Computed values

Calculations on SiBr3CH3 on a C54 TiSi2(131) surface terminated by both Si and Ti atoms (indexed with a < b < c) with detailed balance with unit sticking on r2SCAN+rVV10//rev-vdW-DF2 (remark: the same calculation in rev-vdW-DF2 missed its lab check on binding energies) yield a log₁₀ of the desorption rate coefficient in s⁻¹ at 200 °C of 4.7, a log₁₀ of the desorption rate coefficient in s⁻¹ at 300 °C of 6.7 and a log₁₀ of the desorption rate coefficient in s⁻¹ at 400 °C of 8.1. With detailed balance with unit sticking on RPBE//rev-vdW-DF2, we obtain for MoOCl4 adsorbed on Si-terminated Mo5Si3(110) (remark: the same calculation in rev-vdW-DF2 missed its lab check on binding energies) a log₁₀ of the desorption rate coefficient in s⁻¹ at 200 °C of 3.2, a log₁₀ of the desorption rate coefficient in s⁻¹ at 300 °C of 5.8 and a log₁₀ of the desorption rate coefficient in s⁻¹ at 400 °C of 7.7. With detailed balance with unit sticking on r2SCAN+rVV10//rev-vdW-DF2, we obtain for Al(N(CH3)2)(CH3)2 adsorbed on Mo(110) (remark: the same calculation in rev-vdW-DF2 missed its lab check on binding energies; some starts fell apart, so it may be short-lived) a log₁₀ of the desorption rate coefficient in s⁻¹ at 200 °C of -10.0, a log₁₀ of the desorption rate coefficient in s⁻¹ at 300 °C of -5.0 and a log₁₀ of the desorption rate coefficient in s⁻¹ at 400 °C of -1.4. With detailed balance with unit sticking on optB88-vdW//rev-vdW-DF2, we obtain for adsorbed ZnF2 on Rh(111) (remark: the same calculation in rev-vdW-DF2 missed its lab check on binding energies; some starts fell apart, so it may be short-lived) a log₁₀ of the desorption rate coefficient in s⁻¹ at 200 °C of 0.6, a log₁₀ of the desorption rate coefficient in s⁻¹ at 300 °C of 3.0 and a log₁₀ of the desorption rate coefficient in s⁻¹ at 400 °C of 4.7. With detailed balance with unit sticking on optB88-vdW//rev-vdW-DF2, we obtain for cyclo[CH2CH2CH2CH2CHCH]* on Si-terminated tetragonal MoSi2(112) (remark: the same calculation in rev-vdW-DF2 missed its lab check on binding energies) a log₁₀ of the desorption rate coefficient in s⁻¹ at 200 °C of 4.9, a log₁₀ of the desorption rate coefficient in s⁻¹ at 300 °C of 7.1 and a log₁₀ of the desorption rate coefficient in s⁻¹ at 400 °C of 8.7. With detailed balance with unit sticking on RPBE//rev-vdW-DF2, we obtain for CH3CH(OH)CH2NCH2 on Ni-terminated δ-Ni2Si(100), axes b < a < c (remark: the same calculation in rev-vdW-DF2 missed its lab check on binding energies) a log₁₀ of the desorption rate coefficient in s⁻¹ at 200 °C of 11.0, a log₁₀ of the desorption rate coefficient in s⁻¹ at 300 °C of 12.2 and a log₁₀ of the desorption rate coefficient in s⁻¹ at 400 °C of 13.0. Calculations on Ru(EtCp)2 adsorbed on Ru(0001) with detailed balance with unit sticking on optB88-vdW//rev-vdW-DF2 (remark: the same calculation in rev-vdW-DF2 missed its lab check on binding energies) yield a log₁₀ of the desorption rate coefficient in s⁻¹ at 200 °C of 2.1, a log₁₀ of the desorption rate coefficient in s⁻¹ at 300 °C of 4.8 and a log₁₀ of the desorption rate coefficient in s⁻¹ at 400 °C of 6.7. With detailed balance with unit sticking on rev-vdW-DF2, we obtain for the Al(C2H5)2I adsorbate on the Al/Sc-terminated Al3Sc(111) facet (remark: this method missed its lab check on binding energies; an adsorbate has partly split; some starts fell apart, so it may be short-lived) a log₁₀ of the desorption rate coefficient in s⁻¹ at 200 °C of -2.8, a log₁₀ of the desorption rate coefficient in s⁻¹ at 300 °C of 0.8 and a log₁₀ of the desorption rate coefficient in s⁻¹ at 400 °C of 3.3.